| Compound | Symmetry | Case | Method | Remark | Result |
|---|---|---|---|---|---|
| ZnInGaO4 (IGZO) | R3m | vanadium incorporated on the Zn sublattice, ordered structure, charge state +1, 2 unpaired electrons, phonon-carrier scattering neglected, defect concentration 1×10²⁰ cm⁻³, directionally averaged | HSE06 (partly with r²SCAN force constants) + T-matrix and Boltzmann transport | the same calculation in r2SCAN missed its lab check on dopants that give free carriers; the defect's scattering is probably a little low; leaves out scattering by the defect's spin or reorientation; the real, disordered material conducts heat much less well | phononic thermal conductivity k_ph at 200 K 40.1 W/(m K); phononic thermal conductivity k_ph at 400 K 16.6 W/(m K); phononic thermal conductivity k_ph at 600 K 10.4 W/(m K) |
| β-gallium sesquioxide | C2/m | Au incorporated on the Ga sublattice, oct. Ga site, uncharged, defect conc. 1E20/cm³, direction-averaged | PBEsol (partly with r²SCAN force constants) + T-matrix and Boltzmann transport | the same calculation in r2SCAN missed its lab check | phononic thermal conductivity k_ph at 200 K 20.1 W/(m K); phononic thermal conductivity k_ph at 400 K 10.3 W/(m K); phononic thermal conductivity k_ph at 600 K 7.02 W/(m K) |
| monoclinic zirconium(IV) oxide | - | oxygen vacancies, O site, CN = 4, q = +2, N_def = 1e20 cm^-3, no phonon-carrier scattering, directional avg. | HSE06 (partly with r²SCAN force constants) + T-matrix and Boltzmann transport | the same calculation in r2SCAN missed its lab check on dopants that give free carriers; the defect's scattering is probably a little low; the host's anharmonic force constants fit less well than usual; a lower structure may have been missed; this charge state may not be the stable one | phononic thermal conductivity k_ph at 200 K 12.7 W/(m K) |
| rutile tin(IV) oxide | P42/mnm | Cl incorporated on the O sublattice, defects of charge +1 at 1×10²⁰ cm⁻³, no scattering by free electrons or holes, mean over crystal directions | HSE06 (partly with r²SCAN force constants) + T-matrix and Boltzmann transport | the same calculation in r2SCAN missed its lab check on dopants that give free carriers; the defect's scattering is probably a little low; rough, as an atom is too loosely held to be harmonic | phononic thermal conductivity k_ph at 200 K 58.7 W/(m K); phononic thermal conductivity k_ph at 400 K 28.6 W/(m K); phononic thermal conductivity k_ph at 600 K 18.9 W/(m K) |